Calculated properties

Crystal  Case  Method  Mean bond length from Nb to F [Å]  Mean bond length from Nb to oxo [Å]  Mean bond length from Nb to water [Å]  Number of hydrogen bonds donated to the outer waters  Number of hydrogen bonds accepted from the outer waters
aqueous [NbOF4(H2O)]⁻  octahedral, singlet  B3LYP-D4/C-PCM with 12 explicit outer waters  1.959  1.739  2.341  2  5